Computed values

compound  space group  method  result
CsCuCl2  Cmcm  r²SCAN  theoretical density 4.10 g/cc; formation energy with respect to competing phases 36 meV per atom; E_coh 3.22 eV atom⁻¹
CoGa3  Pnma  PBE  theoretical density 7.47 g/cc; formation energy with respect to competing phases 51 meV per atom; E_coh 3.43 eV atom⁻¹; DOS(EF) 0.47 per eV per atom
KZr₂AsTe₂  P6₃/mmc  r²SCAN  theoretical density 5.59 g/cc; formation energy with respect to competing phases -27 meV per atom; E_coh 4.53 eV atom⁻¹; DOS(EF) 0.31 per eV per atom
MgTi₆N₃  R3̄m  r²SCAN  theoretical density 4.45 g/cc; formation energy with respect to competing phases 55 meV per atom; E_coh 5.67 eV atom⁻¹; DOS(EF) 0.74 per eV per atom
EuLuAl₂O₆  Pmc2₁  r²SCAN  theoretical density 7.78 g/cc; formation energy with respect to competing phases 17 meV per atom; E_coh 6.51 eV atom⁻¹
Gd₂CoMnO₆  P2₁/c  PBE  theoretical density 7.68 g/cc; formation energy with respect to competing phases 37 meV per atom; E_coh 5.93 eV atom⁻¹
Li₃Mn₂Sc₃O₈  P3m1  r²SCAN+U  theoretical density 3.77 g/cc; formation energy with respect to competing phases 53 meV per atom
Ag₂TiCl₆  P4₂/mnm  r²SCAN+U+rVV10  theoretical density 3.73 g/cc; formation energy with respect to competing phases 20 meV per atom
RbNi(SeH)Se  Pnma  r²SCAN+rVV10  theoretical density 4.16 g/cc; formation energy with respect to competing phases 95 meV per atom; E_coh 3.24 eV atom⁻¹
MgBe₅P₄  P4̄m2  r²SCAN  theoretical density 2.20 g/cc; formation energy with respect to competing phases 167 meV per atom; E_coh 3.71 eV atom⁻¹
Rb2OsSbO6  Fm-3m  r²SCAN  theoretical density 7.55 g/cc; E_coh 4.31 eV atom⁻¹; DOS(EF) 0.054 per eV per atom
Mg3CoO4  Pm-3m  r²SCAN  theoretical density 4.35 g/cc; E_coh 5.15 eV atom⁻¹
ZrCuSiP  P4/nmm  r²SCAN+rVV10  theoretical density 5.88 g/cc; formation energy with respect to competing phases 7 meV per atom; E_coh 5.43 eV atom⁻¹; DOS(EF) 0.14 per eV per atom
RbVBr₃  P6₃/mmc  r²SCAN+U  theoretical density 4.05 g/cc; formation energy with respect to competing phases -34 meV per atom
Ba₃AgCoFeO₈  P3m1  r²SCAN+U  theoretical density 5.80 g/cc; formation energy with respect to competing phases 60 meV per atom
Rh₃Te₂  Cmcm  PBE  theoretical density 10.18 g/cc; formation energy with respect to competing phases 22 meV per atom; E_coh 4.64 eV atom⁻¹; DOS(EF) 0.70 per eV per atom